Simulation summary

Formula	System	Theory	Equilibrium length of the product's newly created Ge-Si bond [Å]	Equilibrium length of the product's newly created H-Si bond [Å]
(110)-oriented Si with an otherwise H-saturated surface	reaction GeH3SiH3(g) → GeH2SiH3* + H* (dissociative adsorption) at two bonded surface atoms (bare Si and bare Si), 1.25 nm² supercell	r2SCAN+rVV10	2.40	1.50